First-principles data

When ZrSiO$_4$ in I4$_1$/amd, tetragonal is calculated with r2SCAN, of the electrons alone, at long wavelengths, the birefringence δ is 0.052 and the real part of the refractive index is 1.969. Experiment gives it a size of the birefringence of 0.055 (zircon, single crystal, visible) and a refractive index of 1.923 (zircon, at 589 nm, approximate).
We ran r2SCAN, of the electrons alone, at long wavelengths on AsO$_2$ in Pnma, orthorhombic and found that its birefringence δ is 0.111 and its real part of the refractive index is 1.874.
We ran r2SCAN, of the electrons alone, at long wavelengths on BaAu2O4 in I41/a and found that its birefringence δ is 0.353 and its real part of the refractive index is 2.416.
We ran HSE06, of the electrons alone, at long wavelengths on Pr3Re2O9 in P-1 and found that its birefringence δ is 0.113 and its real part of the refractive index is 2.249.